Computed values

Task: estimate the harmonic transition-state theory on RPBE//rev-vdW-DF2 result for CH$_3$C(C)CHC(CH$_3$)CH$_2$O* → CH$_3$C(C)CHC(CH$_3$)CHO* + H* on Ru(10-11).
Answer: log₁₀ of the forward rate constant k$_f$ (s⁻¹) at 200 °C 8.8, log₁₀ of the forward rate constant k$_f$ (s⁻¹) at 300 °C 9.7, log₁₀ of the forward rate constant k$_f$ (s⁻¹) at 400 °C 10.3 and lg(k$_{rev}$/s⁻¹) at 300 °C, site-normalised, unit coverages 2.0

Task: estimate the ωB97M-V/SMD//B3LYP-D4 result for the aqueous-phase oxidation of SiF$_3$-Si(SiH$_3$)$_3$ (a model cluster for silicon) by HO$_2$⁻ at the Si-Si bond (microsolvated by 3 additional H2O, c(etchant) = 1 mol/L, oxidation in multiple steps) (remark: this method missed its lab check).
Answer: ΔG‡(25 °C, largest rise from reactants or any earlier minimum) 35.7 kJ mol⁻¹ and common logarithm of the transition-state theory (TST) rate per bond per second in 1 molar etchant at 25 °C 6.5

Task: estimate the HSE06//r2SCAN+rVV10 result for the removal of one surface atom as SiCl2(g) on HCl/Si(100) at a coverage of 1.7 HCl per nm², starting from the clean p(2×2) buckled-dimer surface (in-plane supercell area: 1.18 nm2) (remark: not checked against measurements; an upper bound).
Answer: removal energy of the most easily removed site found, with surface species providing any ligands 5.26 eV

Q: What does RPBE ΔSCF on r2SCAN+rVV10 geometries give for a surface Mo atom (bonded to O and 10 Mo, and to C of the adsorbate; 1.1 Å below the adsorbate-free surface's top heavy atom; one of 2 alike) beside reacted AlMe3 (split into C2H6Al (on O) and CH3 (on Mo)) on Mo(110)-(2×1) with 0.5 ML of O in threefold hollow sites (θ = 0.89 nm⁻²) (remark: its lab check passed, but had no case like this; other products may be lower)?
A: The Mo 3d5/2 core-level binding energy (CLBE, Fermi-level reference, aligned to one measured peak) is 228.12 eV and the Mo 3d5/2 relative binding energy (substrate line set to zero) is 0.22 eV.

Task: estimate the DFT (r2SCAN) result for an O atom (bonded to 1 In, 1 Ga and 1 Zn; 3.74 Å from the defect) at an O vacancy (charge 0; the missing O was bonded to 1 In and 3 Zn; nearest metals Zn at 1.6 Å, In at 1.6 Å, Zn at 2.3 Å, Zn at 3.0 Å and Zn at 3.1 Å) in low-density non-crystalline InGaZnO$_4$ (mass density 4.75 g/cm³) (remark: not checked against measurements; a learned potential made the glass; includes a lasting rearrangement of the glass; with the core hole its sign may differ).
Answer: O 1s binding energy shift in the initial-state approximation, relative to the O mean in the pristine film 0.15 eV and ΔE$_B$(O 1s, initial state) with respect to the same site in the defect-free cell -0.33 eV

Task: estimate the r2SCAN-D4//ωB97X-D3(BJ) result for bond scission in a free Fe(CO)$_4$(NH$_3$) molecule to form Fe(CO)$_3$(NH$_3$) and CO (remark: not checked against measurements; the double hybrid and the other functionals disagree).
Answer: bond dissociation energy D_0 1.47 eV

Q: What does ωB97M-V//r2SCAN+rVV10 give for the reaction ZrCl2* + 2 F* → Zr vacancy + ZrF2Cl2(g) at a top Zr atom (originally bonded to 6 F) on glassy ZrF$_4$ (in-plane supercell area: 1.39 nm2) (remark: not checked against measurements; a state may be metastable; one site of one small amorphous model)?
A: The ΔE$_{des}$ of the etch product is 2.50 eV.

Q: What does r2SCAN+rVV10//rev-vdW-DF2 give for Cu(111) with adsorbed CH$_3$C(N)NC(CH$_2$)O (remark: the same calculation in rev-vdW-DF2 missed its lab check)?
A: The formation energy relative to CH$_4$(g), H$_2$O(g), NH$_3$(g) and H$_2$(g) is 6.27 eV.